Computed values

zircon (ZrSiO4), nearest-neighbor Y_Zr–La_Zr pair, global-minimum configuration found for each charge state / HSEsol (remark: the supercell may bias an open shell's anisotropy; not checked against measurements) / dE_f/dε for biaxial strain in the (001) plane, tension positive, q = 0 -396 meV/% / strain sensitivity of the defect formation energy under [100] uniaxial tensile stress, signed minimum over orientations (q = 0) -189 meV/% / strain sensitivity of the defect formation energy under [100] uniaxial tensile stress, signed maximum over orientations (q = 0) -185 meV/%
corundum (aluminum(III) oxide), nearest-neighbor F_O–C_O pair, global-minimum configuration found for each charge state / DD-r2SCAN (remark: the spin is unsure; the supercell may bias an open shell's anisotropy; not checked against measurements) / change in formation energy per unit tensile biaxial strain in the (001) plane for charge state +1 with the Fermi level at the valence band maximum -61 meV/% / rate of change of the formation energy with uniaxial-stress tensile strain along [100], q = +1, Fermi energy at the valence band edge, lowest value over orientations -26 meV/% / strain coefficient of the formation energy (tension positive) for uniaxial loading along [100] with free lateral relaxation, most positive over orientations, charge +1, Fermi level at EV -17 meV/%
monoclinic HfO2 (P21/c), Nb on Hf's site next to a vacancy of O, in its lowest form at each charge / DFT-r2SCAN (remark: the supercell may bias an open shell's anisotropy; not checked against measurements) / change in formation energy per unit tensile biaxial strain in the (001) plane for charge state -1 with the Fermi level at the valence band maximum -31 meV/% / slope of defect formation energy vs. tensile strain, uniaxial stress along [100], charge -1, Fermi level at the valence band edge -47 meV/%
MgO (Fm-3m), Sc on Mg's site next to Ti on Mg's site, in its lowest form at each charge / DD-r2SCAN (remark: the supercell may bias an open shell's anisotropy; not checked against measurements) / lower bound over defect orientations of the formation energy change per unit tensile biaxial strain in the (001) plane, defect charge 0 -152 meV/% / biaxial strain coefficient of the defect formation energy ((001) plane, tensile positive), highest value over all orientations, charge state 0 -128 meV/% / strain sensitivity of the defect formation energy under [110] uniaxial tensile stress, signed minimum over orientations (q = 0) -99 meV/% / strain sensitivity of the defect formation energy under [110] uniaxial tensile stress, signed maximum over orientations (q = 0) -21 meV/%
cassiterite (tin(IV) oxide), nearest-neighbor Ta_Sn–Ga_Sn pair, global-minimum configuration found for each charge state / DFT-HSE06 (remark: the supercell may bias an open shell's anisotropy; not checked against measurements) / change in formation energy per unit tensile biaxial strain in the (001) plane for charge state +1 with the Fermi level at the valence band maximum 57 meV/% / slope of defect formation energy vs. tensile strain, uniaxial stress along [100], charge +1, Fermi level at the valence band edge 12 meV/%
bixbyite diindium trioxide, nearest-neighbor Va_In–Mg_In pair, global-minimum configuration found for each charge state / DFT-r2SCAN (remark: the pair may not be bound; the supercell may bias an open shell's anisotropy; not checked against measurements) / min. slope of formation energy vs. (001) biaxial tensile strain across orientational variants of the defect, q = -3, EF = VBM -59 meV/% / largest (most positive) strain derivative of the formation energy among defect orientations, (001) biaxial tension, charge state -3, Fermi level at the valence band maximum -15 meV/% / rate of change of the formation energy with uniaxial-stress tensile strain along [110], q = -3, Fermi energy at the valence band edge, lowest value over orientations -42 meV/% / strain coefficient of the formation energy (tension positive) for uniaxial loading along [110] with free lateral relaxation, most positive over orientations, charge -3, Fermi level at EV 16 meV/%
HfZrO4 (Pc), Al on Hf's site next to W on Hf's site, an ordered alloy, in its lowest form at each charge / DFT-HSE06 (remark: the supercell may bias an open shell's anisotropy; not checked against measurements) / change in formation energy per unit tensile biaxial strain in the (001) plane for charge state -1 with the Fermi level at the valence band maximum 89 meV/% / slope of defect formation energy vs. tensile strain, uniaxial stress along [100], charge -1, Fermi level at the valence band edge 20 meV/%
rutile germanium(IV) oxide, point defect Cr_Ge, global-minimum configuration found for each charge state / DFT-r2SCAN (remark: the supercell may bias an open shell's anisotropy; not checked against measurements) / change in formation energy per unit tensile biaxial strain in the (001) plane for charge state -1 with the Fermi level at the valence band maximum -46 meV/% / slope of defect formation energy vs. tensile strain, uniaxial stress along [100], charge -1, Fermi level at the valence band edge -12 meV/%
cubic scandium sesquioxide, nearest-neighbor N_O–F_O pair, global-minimum configuration found for each charge state / DFT-HSE06 (remark: the supercell may bias an open shell's anisotropy; not checked against measurements) / min. slope of formation energy vs. (001) biaxial tensile strain across orientational variants of the defect, q = +1, EF = VBM -64 meV/% / largest (most positive) strain derivative of the formation energy among defect orientations, (001) biaxial tension, charge state +1, Fermi level at the valence band maximum -22 meV/% / rate of change of the formation energy with uniaxial-stress tensile strain along [110], q = +1, Fermi energy at the valence band edge, lowest value over orientations -36 meV/% / strain coefficient of the formation energy (tension positive) for uniaxial loading along [110] with free lateral relaxation, most positive over orientations, charge +1, Fermi level at EV -3 meV/%
rhombohedral LaAlO3 (R-3c), Fe on Al's site, in its lowest form at each charge / DD-r2SCAN (remark: rough, as the host's stress is far from linear; the spin is unsure; the supercell may bias an open shell's anisotropy; not checked against measurements) / change in formation energy per unit tensile biaxial strain in the (001) plane for charge state +1 with the Fermi level at the valence band maximum -1 meV/% / rate of change of the formation energy with uniaxial-stress tensile strain along [100], q = +1, Fermi energy at the valence band edge, lowest value over orientations -1 meV/% / strain coefficient of the formation energy (tension positive) for uniaxial loading along [100] with free lateral relaxation, most positive over orientations, charge +1, Fermi level at EV 1 meV/%
alpha-quartz silicon(IV) oxide, nearest-neighbor Mg_Si–Ga_Si pair, global-minimum configuration found for each charge state / DFT-HSE06 (remark: the pair may not be bound; the supercell may bias an open shell's anisotropy; not checked against measurements) / change in formation energy per unit tensile biaxial strain in the (001) plane for charge state -2 with the Fermi level at the valence band maximum -115 meV/% / rate of change of the formation energy with uniaxial-stress tensile strain along [100], q = -2, Fermi energy at the valence band edge, lowest value over orientations -79 meV/% / strain coefficient of the formation energy (tension positive) for uniaxial loading along [100] with free lateral relaxation, most positive over orientations, charge -2, Fermi level at EV -25 meV/%
Si2N2O (Cmc21), Al on Si's site next to interstitial H, in its lowest form at each charge / DD-r2SCAN (remark: the supercell may bias an open shell's anisotropy; not checked against measurements) / change in formation energy per unit tensile biaxial strain in the (001) plane for charge state +1 with the Fermi level at the valence band maximum -24 meV/% / slope of defect formation energy vs. tensile strain, uniaxial stress along [100], charge +1, Fermi level at the valence band edge -8 meV/%
HfSiO4 (I41/amd), vanadium (V, which isn't a vacancy) on Hf's site, in its lowest form at each charge / DD-r2SCAN (remark: the supercell may bias an open shell's anisotropy; not checked against measurements) / dE_f/dε for biaxial strain in the (001) plane, tension positive, q = 0 147 meV/% / dE_f/dε (uniaxial stress ∥ [100], tensile ε > 0, q = 0) 70 meV/%
monoclinic zirconium(IV) oxide, nearest-neighbor Cl_O–Ca_Zr pair, global-minimum configuration found for each charge state / DFT-HSE06 (remark: the supercell may bias an open shell's anisotropy; unreliable, as a carrier is only weakly bound; not checked against measurements) / change in formation energy per unit tensile biaxial strain in the (001) plane for charge state -2 with the Fermi level at the valence band maximum -467 meV/% / slope of defect formation energy vs. tensile strain, uniaxial stress along [100], charge -2, Fermi level at the valence band edge -136 meV/%
monoclinic gallium sesquioxide, point defect Cd_Ga, global-minimum configuration found for each charge state / DD-r2SCAN (remark: the supercell may bias an open shell's anisotropy; not checked against measurements) / change in formation energy per unit tensile biaxial strain in the (001) plane for charge state +1 with the Fermi level at the valence band maximum -188 meV/% / slope of defect formation energy vs. tensile strain, uniaxial stress along [100], charge +1, Fermi level at the valence band edge -31 meV/%